formula; space group; system; functional; result; experiment
OSiYb3; Pnma; (120)-oriented surface; r²SCAN+rVV10; work function 2.93 eV; -
MoCoNi2; I4/mmm; -; r2SCAN meta-GGA; "largest atomic moment 1.29 μB; magnetisation 0.00 T; size of the spin polarisation at Fermi level 0.0 %; lead of parallel spins over the best other order -49 meV per magnetic atom"; -
AlO16Rh3V4; C2/m; -; r2SCAN meta-GGA; volume 11.7 Å³/atom; -
LiNbO3-type O3PbZn; -; -; r²SCAN+rVV10; volume 12.1 Å³/atom; -
Ta2CSe2; P-3m1; -; r²SCAN+rVV10; net moment 0.00 μB/atom; -
SnS grown at 400 °C (anion share 1) with Na at a doping level of 10^18 cm⁻³; -; -; r²SCAN; "log10 of the holes per cm³ 19.79; log10 of the solubility per cm³ 20.31; supersaturation -0.430 eV"; -
B2Co2La; I4/mmm; (001)-oriented surface, ISPIN = 1; r2SCAN meta-GGA; work function 1.94 eV; -
Si: the Si(001) surface with 1 Si and 4 H added, structure 49338b; -; -; r2SCAN meta-GGA; energy from the start 0.56 eV; -
ORa3Si; Pnma; (001)-oriented surface; r²SCAN+rVV10; surface energy 0.55 J/m2; -
Lu5Ni2Sn; I4/mcm; -; r2SCAN meta-GGA; "density 10.21 g/cm³; energy above competing phases 24 meV/atom; cohesive energy 4.75 eV/atom; states at Fermi level 0.77 per eV per atom"; -
HgO6V2; C2/m; -; HSE06 hybrid DFT; theoretical band gap 3.16 eV; -
orthorhombic CMo2; -; -; r2SCAN meta-GGA; energy of formation -0.14 eV/atom; formation enthalpy -52.3 kJ/mol (orthorhombic, 298 K)